DFT results

compound, system, functional, shortest pseudocubic lattice parameter [Å], middle pseudocubic lattice parameter [Å], longest pseudocubic lattice constant [Å]
antipolar Pbca phase of Hf0.5Zr0.5O2, "cell and ions relaxed to zero stress, single Hf16Zr16O64 SQS cell", DFT-LDA, 4.968, 5.016, 5.194